DFT results

1. Ba2Pt2Au (Immm, no. 71): r2SCAN electron occupation of the 5p subshell per barium atom 6.0, barium 5p band centre (filled states only, Fermi level at zero) -13.94 eV, electron occupation of the 5d subshell per platinum atom 9.4, platinum 5d band centre (filled states only, Fermi level at zero) -2.72 eV, electron occupation of the 5d subshell per gold atom 9.8, gold 5d band centre (filled states only, Fermi level at zero) -4.64 eV
2. Tl3HoSb2Se6 (C2/m): r2SCAN+rVV10 electron occupation of the 5p subshell per antimony atom 2.4, electron occupation of the 4p subshell per selenium atom 4.6, Se 4p-band center vs. VBM (occupied states) -2.52 eV
3. La6P5 (C2/m, no. 12): r2SCAN+rVV10 electron occupation of the 5d subshell per lanthanum atom 2.0, electron occupation of the 4f subshell per lanthanum atom 0.1, lanthanum 4f band centre (filled states only, Fermi level at zero) -2.09 eV, electron occupation of the 3p subshell per phosphorus atom 3.8, phosphorus 3p band centre (filled states only, Fermi level at zero) -2.41 eV
4. RbBa2PtO4 (I4/mmm, no. 139): r2SCAN electron occupation of the 4p subshell per rubidium atom 5.9, Rb 4p-band center vs. VBM (occupied states) -10.60 eV, electron occupation of the 5p subshell per barium atom 5.9, Ba 5p-band center vs. VBM (occupied states) -12.36 eV, electron occupation of the 5d subshell per platinum atom 7.9, Pt 5d-band center vs. VBM (occupied states) -3.22 eV
5. Cs2La6N2Te7 (C2/m, no. 12): r2SCAN+rVV10 electron occupation of the 2p subshell per nitrogen atom 3.8, N 2p-band center vs. VBM (occupied states) -1.40 eV, electron occupation of the 5s subshell per tellurium atom 1.7, Te 5s-band center vs. VBM (occupied states) -9.72 eV, electron occupation of the 5p subshell per tellurium atom 4.7, Te 5p-band center vs. VBM (occupied states) -1.26 eV
6. Sc2Ni2Ga (Immm, no. 71): r2SCAN electron occupation of the 3d subshell per scandium atom 1.8, scandium 3d band centre (filled states only, Fermi level at zero) -2.12 eV, electron occupation of the 3d subshell per nickel atom 8.9, nickel 3d band centre (filled states only, Fermi level at zero) -2.22 eV, electron occupation of the 4s subshell per gallium atom 1.3, gallium 4s band centre (filled states only, Fermi level at zero) -7.15 eV
7. KNaIrF6 (P312, no. 149): r2SCAN electron occupation of the 3p subshell per potassium atom 6.0, K 3p-band center vs. VBM (occupied states) -11.81 eV, electron occupation of the 5d subshell per iridium atom 6.4, Ir 5d-band center vs. VBM (occupied states) -3.30 eV, electron occupation of the 2p subshell per fluorine atom 5.6, F 2p-band center vs. VBM (occupied states) -4.47 eV
8. La2Rh4Sn3Bi (P-4m2, no. 115): r2SCAN electron occupation of the 5d subshell per lanthanum atom 2.0, lanthanum 5d band centre (filled states only, Fermi level at zero) -2.36 eV, electron occupation of the 4f subshell per lanthanum atom 0.2, lanthanum 4f band centre (filled states only, Fermi level at zero) -1.65 eV, electron occupation of the 4d subshell per rhodium atom 8.5, rhodium 4d band centre (filled states only, Fermi level at zero) -2.45 eV
9. Cs3Ag2BaBr9 (P-3m1, no. 164): r2SCAN+rVV10 electron occupation of the 5p subshell per cesium atom 6.0, cesium 5p band centre (filled states only, Fermi level at zero) -7.41 eV, electron occupation of the 4d subshell per silver atom 9.6, silver 4d band centre (filled states only, Fermi level at zero) -3.68 eV, electron occupation of the 5p subshell per barium atom 6.0, barium 5p band centre (filled states only, Fermi level at zero) -11.75 eV
10. TiIrSi (Pnma): r2SCAN electron occupation of the 3d subshell per titanium atom 2.9, titanium 3d band centre (filled states only, Fermi level at zero) -2.14 eV, electron occupation of the 5d subshell per iridium atom 8.1, iridium 5d band centre (filled states only, Fermi level at zero) -3.85 eV, electron occupation of the 3p subshell per silicon atom 3.0, silicon 3p band centre (filled states only, Fermi level at zero) -4.38 eV
11. Sr2AlVO6 (Fm-3m): r2SCAN electron occupation of the 3p subshell per aluminum atom 0.6, Al 3p-band center vs. VBM (occupied states) -4.29 eV, electron occupation of the 3d subshell per vanadium atom 2.9, V 3d-band center vs. VBM (occupied states) -4.02 eV, electron occupation of the 2p subshell per oxygen atom 5.1, O 2p-band center vs. VBM (occupied states) -2.53 eV
12. KPaGeO5 (C2/c, no. 15): r2SCAN electron occupation of the 4s subshell per germanium atom 0.6, Ge 4s-band center vs. VBM (occupied states) -6.74 eV, electron occupation of the 4p subshell per germanium atom 0.9, Ge 4p-band center vs. VBM (occupied states) -3.52 eV, electron occupation of the 2p subshell per oxygen atom 4.8, O 2p-band center vs. VBM (occupied states) -1.82 eV
13. Ag8BiSe6 (R-3): r2SCAN electron occupation of the 4d subshell per silver atom 9.8, silver 4d band centre (filled states only, Fermi level at zero) -3.84 eV, electron occupation of the 6s subshell per bismuth atom 1.9, bismuth 6s band centre (filled states only, Fermi level at zero) -10.40 eV, electron occupation of the 6p subshell per bismuth atom 2.3, electron occupation of the 4p subshell per selenium atom 4.7
14. Ca3Ru (Cmcm, no. 63): r2SCAN+rVV10 electron occupation of the 4d subshell per ruthenium atom 8.4, ruthenium 4d band centre (filled states only, Fermi level at zero) -1.09 eV
15. C7H8BrNO2S (P21/c): r2SCAN+rVV10 electron occupation of the 2p subshell per nitrogen atom 3.9, N 2p-band center vs. VBM (occupied states) -5.41 eV, electron occupation of the 3p subshell per sulfur atom 1.4, S 3p-band center vs. VBM (occupied states) -7.34 eV, electron occupation of the 4p subshell per bromine atom 5.0, Br 4p-band center vs. VBM (occupied states) -2.31 eV
16. Ba2SrAlGe2 (Ibam, no. 72): r2SCAN electron occupation of the 4p subshell per germanium atom 3.8, germanium 4p band centre (filled states only, Fermi level at zero) -1.93 eV
17. Bi6Zn3Fe4O24 (P-1, no. 2): r2SCAN+U electron occupation of the 3d subshell per iron atom 5.6, Fe 3d-band center vs. VBM (occupied states) -5.51 eV, electron occupation of the 2p subshell per oxygen atom 5.0, O 2p-band center vs. VBM (occupied states) -2.57 eV
18. Ni4Sb3Se5 (R3): r2SCAN electron occupation of the 3d subshell per nickel atom 8.8, nickel 3d band centre (filled states only, Fermi level at zero) -2.37 eV, electron occupation of the 5s subshell per antimony atom 1.8, antimony 5s band centre (filled states only, Fermi level at zero) -9.50 eV, electron occupation of the 5p subshell per antimony atom 3.0, antimony 5p band centre (filled states only, Fermi level at zero) -3.87 eV
19. SrZn2AlGe (Imm2): r2SCAN electron occupation of the 4p subshell per germanium atom 3.8, germanium 4p band centre (filled states only, Fermi level at zero) -2.97 eV
20. SrBiO2F (P21/m, no. 11): r2SCAN electron occupation of the 6s subshell per bismuth atom 1.6, Bi 6s-band center vs. VBM (occupied states) -8.29 eV, electron occupation of the 6p subshell per bismuth atom 1.5, Bi 6p-band center vs. VBM (occupied states) -3.05 eV, electron occupation of the 2p subshell per oxygen atom 5.1, O 2p-band center vs. VBM (occupied states) -1.92 eV
21. CoNiRh4 (C2/m, no. 12): r2SCAN electron occupation of the 3d subshell per cobalt atom 7.6, cobalt 3d band centre (filled states only, Fermi level at zero) -2.89 eV, electron occupation of the 3d subshell per nickel atom 8.7, nickel 3d band centre (filled states only, Fermi level at zero) -2.02 eV, electron occupation of the 4d subshell per rhodium atom 8.2, rhodium 4d band centre (filled states only, Fermi level at zero) -3.11 eV
22. Ca13Y6F43 (R3, no. 146): r2SCAN electron occupation of the 4d subshell per yttrium atom 1.0, Y 4d-band center vs. VBM (occupied states) -8.55 eV, electron occupation of the 2p subshell per fluorine atom 5.7, F 2p-band center vs. VBM (occupied states) -7.79 eV
23. La4Ru2Zn3 (C2/m, no. 12): r2SCAN electron occupation of the 5d subshell per lanthanum atom 2.4, lanthanum 5d band centre (filled states only, Fermi level at zero) -1.75 eV, electron occupation of the 4f subshell per lanthanum atom 0.2, lanthanum 4f band centre (filled states only, Fermi level at zero) -1.45 eV, electron occupation of the 4d subshell per ruthenium atom 7.6, ruthenium 4d band centre (filled states only, Fermi level at zero) -2.00 eV
24. ScWMoO6 (P-31c): r2SCAN+U electron occupation of the 3d subshell per scandium atom 1.2, Sc 3d-band center vs. VBM (occupied states) -3.98 eV, electron occupation of the 5d subshell per tungsten atom 3.0, W 5d-band center vs. VBM (occupied states) -5.42 eV, electron occupation of the 4d subshell per molybdenum atom 4.0, Mo 4d-band center vs. VBM (occupied states) -2.50 eV